Computed values

crystal  space group  system  method  result
Y8Bi7Te9  Cmm2  interstitial H  r2SCAN+rVV10  effective volume of one added hydrogen atom 5.4 Å^3; change in total magnetization of the cell upon insertion of one H atom 0.00 μB
rhombohedral Y6CrO12  No. 148  -  r2SCAN meta-GGA  net magnetization 0.00 μ_B/atom
(110) CuMoO4-III surface  -  -  r2SCAN meta-GGA  surface energy 0.56 J m⁻²
tetragonal MgAl6SiAs8  No. 113  -  r2SCAN meta-GGA  ρ 3.68 g cm⁻³; energy relative to competing phases 9 meV per atom; cohesive energy 3.74 eV atom⁻¹